First-principles data

We ran r2SCAN+rVV10 on the tetragonal (P42/nmc) phase of HfO2 doped with Ag on 6.25% of cation sites, with 4.69% of the O sites vacant for charge compensation (0 GPa, Hf30Ag2O61 quasirandom supercell, single configuration) (remark: the tetragonal cell is distorted, and is tetragonal only on average) and found that its mean Bader charge of Ag is 0.68 e, its mean Bader charge of Hf is 2.73 e and its mean Bader charge of O is -1.36 e.